The (100) surface of IrPtSi2 (space group Pmn21) (7.1 Å film) was studied in DFT (PBE) (remark: doubtful: it includes the strain energy of another functional's geometry), where its surface energy equals 1.9 J/m².
Within DFT (PBE), a substitutional ruthenium impurity at the cobalt site (next to 6 Co, 2 Ni and 4 Rh) in RhCo₂Ni (space group Pmm2, #25) (25% Ru doping) is found to have a lattice constant a of 2.622 Å, a lattice constant b of 4.142 Å, a lattice constant c of 4.530 Å, a mean distance from the doped site to its 12 nearest neighbours of 2.590 Å and a change in volume per atom of 3.435 %.
Within DFT (PBE), a (10-10)-oriented surface of VTaC₂ (space group R-3m, #166) (5.3-Å-thick slab) is found to have a surface energy of 3.2 J/m².
Within DFT (PBE), Si₄C₃Sn (space group Cm, #8) is found to have a lattice constant a of 5.827 Å, a lattice constant b of 3.354 Å, a lattice constant c of 11.71 Å, a density of 3.878 g/cm³, a mean distance to the nearest neighbour of 1.955 Å and a mean distance from C to its 4 nearest neighbours of 1.979 Å.
A neutral Sb vacancy (site 2 of 2) in Ge2BiSbTe5 (space group P1) (36-atom cell, from the pure elements) was studied in PET-OMat-S (machine-learned potential), where its formation energy equals 0.9 eV.
Within DFT-LDA, C11b Cr₂Al (space group I4/mmm, #139) is found to have a density of states within about 0.4 eV of the Fermi level of 0.798 states/eV per atom.
Within r2SCAN meta-GGA, TiMo₃CN₃ (space group P3m1, #156) is found to have a lattice constant a of 2.874 Å and a lattice constant c of 11.32 Å.
Within DFT (PBEsol), RuNiSi₄ (space group P4/mmm, #123) is found to have a lattice constant a of 3.852 Å and a lattice constant c of 5.615 Å.